V_Ga near the HfO2/GaAs(110) interface, d = 3.3 Å from interface 2 into GaAs, bottom (110) face of GaAs facing HfO2, 4-fold As coordination | DFT-r2SCAN (remark: one site in one model; a metastable level in HSE06; the defect moves or rebonds away from this site; includes a wider rearrangement of the stack; not converged with the cell's size; the same calculation in HSE06 missed its lab check) | thermodynamic charge transition level ε(+3/+2) referenced to the GaAs valence band maximum: 0.14 eV
Ru(10-10) slab with a single Co-for-Ru substitution at 4.6 Å depth | RPBE on rescaled rev-vdW-DF2 geometries (remark: the same calculation in rev-vdW-DF2 missed its lab check on pure metals; its moment differs between functionals, so its structure may too; a lower magnetic state may have been missed) | formation energy of substitutional Co with respect to elemental solid Ru and ferromagnetic bulk Co: 0.33 eV
the reaction Cu(hfac)(vtms)(g) + 2 Al(C2H5)3(g) → CuAl2(s) + vtms(g) + 3/5 CHCCHCCF2(g) + 6 C2H4(g) + 2 CO(g) + 1/2 H2(g) + 24/5 HF(g), hfac: hexafluoroacetylacetonate, vtms: vinyltrimethylsilane, SiC5H12 | ωB97M-V with measured sublimation enthalpies and rev-vdW-DF2's formation energy of the solid (remark: this method missed its lab check) | ΔH(298 K) of reaction: 6.20 eV
IGZO (InGaZnO4), O primary knock-on atom (PKA), layered, Ga/Zn-ordered structure, axes b < a < c, bonded to 1 Ga and 3 In, 182-atom cell at 0 K, kicked along [-1 0.76 0.51], 20° from pointing at a bonded neighbour, on a line that passes 0.8 Å from the In atom 2.1 Å ahead, one trajectory after a recoil of 29.7 eV | PBEsol on r2SCAN geometries (remark: not checked against measurements; may be off, as a trajectory didn't conserve energy well; may depend on the k-points and the cell's size) | trajectory's peak potential energy above that of the defect-free crystal: 17.73 eV
the reaction Al(acac)(CH3)* → Al(acac)* + CH3* on Rh(100), acac: acetylacetonate | rev-vdW-DF2 | stretched Al-C bond length in the TS geometry (bond breaking): 2.77 Å | modulus of the imaginary harmonic frequency of the transition structure on a rigid slab: 129 1/cm | net charge on the adsorbate at the saddle point (Bader partitioning): 0.55 e | ΔZPE‡ (forward): -0.08 eV
wurtzite aluminum nitride in No. 186, Zr–Y defect pair (ZrAl–YAl), lowest formation energy configuration for each q | DFT-r2SCAN (remark: not checked against measurements) | relaxation volume in charge state 0: 22.1 Å³ | slope of the defect formation energy versus biaxial strain in the (001) plane (tensile positive) for charge state 0: -592 meV/% | strain sensitivity of the defect formation energy under [100] uniaxial tensile stress, signed minimum over orientations (q = 0): -230 meV/% | highest slope of formation energy vs. tensile strain among defect orientations, uniaxial stress along [100], charge 0: -202 meV/%
gaseous Cu(MeCp)2⁺, triplet, cation of: bis(methylcyclopentadienyl)copper | ωB97X-D3(BJ) (remark: a ground state's spin is unsure) | zero-point energy correction: 6.066 eV
Br-terminated Si(100)-(2×1) (one Br per dimer atom), Mo atom (in Cl2MoO2; bonded to 2 O and 2 Cl, and to Br of the surface) of reacted MoO2Cl2 (turned into BrCl2MoO2 (with Br from the slab, on Si)), areal coverage of 0.85 per square nanometer | HSE06 ΔSCF on r2SCAN+rVV10 geometries (remark: not checked against measurements; other products may be lower; less sure, as electrons probably drifted into a level that the hole pulls down; less sure for a transition metal in a compound) | Mo 3d5/2 BE shift relative to gas-phase MoO2Cl2 (Mo bonded to 2 O and 2 Cl): -2.83 eV
Si vacancy decorated with 4 H atoms near the interface of SiO2 on Si-strained Si0.75Ge0.25(001), 3.5 Å from interface 1 on the Si0.75Ge0.25 side | HISS (remark: one site in one model; a nearby site is lower; a lower state of another sort isn't counted; not checked against measurements) | E_bind (positive = bound) referenced to 4 H atoms in vacuum, EF = EC of Si0.75Ge0.25: 11.98 eV
hexagonal gallium nitride, F–B defect pair (F_i–B_Ga), charge 0, spin 1/2, about Cs symmetry, nucleus: Ga with 4 N at 1.90 to 1.94 Å, 1.9 Å from the atom with the most spin, mean of 2 alike | r2SCAN on HSE06 geometries (remark: the isotropic part lacks core polarization; in a test radical the isotropic part was over 25% off the all-electron value) | isotropic hyperfine parameter a(⁶⁹Ga): -60.0 MHz | Ga-69 dipolar hyperfine constant A_dip (A∥ = A_iso + 2A_dip): 1.23 MHz
polar orthorhombic (Pca21) HfO2 with Mg on 6.25% of the cation sites and Mo on 6.25% of the cation sites, no applied stress, random alloy modelled by one Hf28Mg2Mo2O64 SQS, single-domain, axis convention: 1 the longest axis, 3 parallel to P on the fluorite-referenced branch | DFT (LDA) (remark: not checked against measurements) | piezoelectric constant e33: -1.53 C m⁻² | piezoelectric constant e31: -1.71 C m⁻² | piezoelectric constant e32: -1.41 C m⁻² | piezoelectric constant e15: -0.23 C m⁻² | piezoelectric constant e24: 0.75 C m⁻²
gaseous SeMe(SH), name: methyl(sulfanyl)selenium | binary-encounter-Bethe (BEB) theory on G0W0 levels//ωB97X-D3(BJ) (remark: not checked against measurements) | electron energy E_max at peak ionization cross section: 61 eV
zinc blende ZnS with Cd on 41.7% of the cation sites, stress-free, one quasi-random Zn28Cd20S48 cell | DFT-PBEsol (remark: not checked against measurements) | unit-cell dimension a: 5.547 Å
MeOH adsorbed on α-quartz SiO2(0001) with 9.7 F per nm², coverage 0.70 per nm², intact | r2SCAN+rVV10 (remark: not checked against measurements) | ΔE_ads (negative means binding): -0.48 eV
tantalum (Ta) in No. 229, Co_Ta at the 1/2⟨111⟩ edge dislocation, b = 1/2⟨111⟩, line direction ⟨112⟩, slip plane (110), defect spacing of 8.0 Å along the line | RPBE on PBEsol geometries (remark: the same calculation in r2SCAN missed its lab check) | segregation energy to the dislocation, sign chosen so that positive means attraction: 0.84 eV
molybdenum phosphide (MoP) in No. 187, Pt incorporated on the Mo sublattice (PtMo) | optB86b-vdW on r2SCAN geometries (remark: not checked against measurements) | dissolution energy of Pt with elemental bulk Pt and Mo as reference states: 2.10 eV